DFT results

1. cobalt interstitial in amorphous TiSi<sub>2</sub>O<sub>6</sub>, charge state +2, averaged over cells: HSE06 on r2SCAN geometries (remark: not checked against measurements; a learned potential made the glass) migration energy barrier to a distance of 10 Å, referenced to the lowest site 1.56 eV
2. an extra K atom in amorphous TeO2, charge +1, mean over cells: r2SCAN+rVV10 on r2SCAN geometries (remark: not checked against measurements; a learned potential made the glass; a lower path may be missing) migration energy barrier to a distance of 10 Å, referenced to the lowest site 1.83 eV
3. titanium interstitial in amorphous Al<sub>3</sub>O<sub>3</sub>N, charge state 0, averaged over cells: DD-PBE0 on r2SCAN geometries (remark: not checked against measurements; a learned potential made the glass; charge or spin leaves the guest in some cells; an electronic state is unsure) migration energy barrier to a distance of 10 Å, referenced to the lowest site 3.37 eV
4. molybdenum interstitial in amorphous Sc<sub>2</sub>O<sub>3</sub>, charge state 0, averaged over cells: PBEsol on r2SCAN geometries (remark: not checked against measurements; a learned potential made the glass; a lower path may be missing) migration energy barrier to a distance of 10 Å, referenced to the lowest site 2.27 eV
5. Ta dissolved interstitially in low-k organosilicate glass (SiCOH) with two CH3 groups for every three Si, charge state 0, averaged over cells: PBEsol on r2SCAN geometries (remark: not checked against measurements; the glass is a bond-switching model; a saddle is unconfirmed; a lower path may be missing; an electronic state is unsure; charge or spin leaves the guest in some cells) migration energy barrier to a distance of 10 Å, referenced to the lowest site 5.70 eV
6. In_i in a-SiCN:H ([H] = 21 at.%), charge state +1, averaged over cells: r2SCAN meta-GGA (remark: not checked against measurements; the glass is a bond-switching model; the guest binds to a flaw of the glass in some cells; the glass settles at the lowest site, which raises the barrier; a lower path may be missing) migration energy barrier to a distance of 10 Å, referenced to the lowest site 3.05 eV
7. cobalt interstitial in amorphous Y<sub>2</sub>Si<sub>2</sub>O<sub>7</sub>, charge state 0, averaged over cells: r2SCAN meta-GGA (remark: not checked against measurements; a learned potential made the glass) migration energy barrier to a distance of 10 Å, referenced to the lowest site 1.76 eV
8. rhodium interstitial in amorphous GeSe, charge state 0, averaged over cells: r2SCAN meta-GGA (remark: not checked against measurements; a learned potential made the glass; charge or spin leaves the guest in some cells) migration energy barrier to a distance of 10 Å, referenced to the lowest site 2.01 eV
9. an extra Mo atom in amorphous TiSi2O6, charge 0, mean over cells: r2SCAN meta-GGA (remark: not checked against measurements; a learned potential made the glass; charge or spin leaves the guest in some cells; an electronic state is unsure) migration energy barrier to a distance of 10 Å, referenced to the lowest site 2.74 eV
10. an extra Rh atom in amorphous TeO2, charge +1, mean over cells: DD-PBE0 on r2SCAN geometries (remark: not checked against measurements; a learned potential made the glass; a lower path may be missing) migration energy barrier to a distance of 10 Å, referenced to the lowest site 2.52 eV
11. iridium interstitial in amorphous CaMgSi<sub>2</sub>O<sub>6</sub>, charge state 0, averaged over cells: HSE06 on r2SCAN geometries (remark: not checked against measurements; a learned potential made the glass) migration energy barrier to a distance of 10 Å, referenced to the lowest site 2.54 eV
12. tantalum interstitial in amorphous SiO<sub>2</sub>, charge state 0, averaged over cells: PBEsol on r2SCAN geometries (remark: not checked against measurements; a learned potential made the glass; a lower path may be missing) migration energy barrier to a distance of 10 Å, referenced to the lowest site 3.52 eV
13. an extra La atom in amorphous Nb2O5, charge +3, mean over cells: HSE06 on r2SCAN geometries (remark: not checked against measurements; a learned potential made the glass; a lower path may be missing; the glass settles at the lowest site, which raises the barrier) migration energy barrier to a distance of 10 Å, referenced to the lowest site 2.85 eV
14. an extra Al atom in amorphous HfAl2O5, charge +3, mean over cells: DD-PBE0 on r2SCAN geometries (remark: not checked against measurements; a learned potential made the glass; a saddle is unconfirmed; may be too low, as a lower state was found; a lower path may be missing; the glass settles at the lowest site, which raises the barrier) migration energy barrier to a distance of 10 Å, referenced to the lowest site 3.75 eV
15. one excess Ir atom in organosilicate low-k dielectric (SiCOH) with 1/4 of bridges as CH<sub>2</sub>, charge state 0, averaged over cells: PBEsol on r2SCAN geometries (remark: not checked against measurements; the glass is a bond-switching model; a saddle is unconfirmed; a lower path may be missing) migration energy barrier to a distance of 10 Å, referenced to the lowest site 3.32 eV
16. an extra Ti atom in amorphous SiOₓ with x = 1.5, charge +1, mean over cells: PBEsol on r2SCAN geometries (remark: not checked against measurements; the glass is a bond-switching model; charge or spin leaves the guest in some cells; an electronic state is unsure) migration energy barrier to a distance of 10 Å, referenced to the lowest site 1.80 eV